Q: What does optB88-vdW//rev-vdW-DF2 give for the reaction Al(CH3CH(CH2)CH3)2(iPr-amd)* → Al(CH3CH(CH2)CH3)(iPr-amd)* + CH3CH(CH2)CH3* on Al/Ni-terminated NiAl(110) (iPr-amd: N,N'-diisopropylacetamidinate) (remark: this method puts whole depositions too far uphill)?
A: The reaction energy (each species adsorbed separately) is -0.27 eV.